Computed values

| Compound | Space group | Functional | Calculated direct band gap [eV] | Calculated energy gap including spin-orbit interaction [eV] |
|---|---|---|---|---|
| Sr4NiTaO8 | Cmmm | HSE | 2.16 | 1.78 |